{"compound": "cubic perovskite caesium magnesium chloride", "space_group": "Pm3̄m", "method": "HSE06+BSE", "refractive index at 589 nm with excitons": 1.868}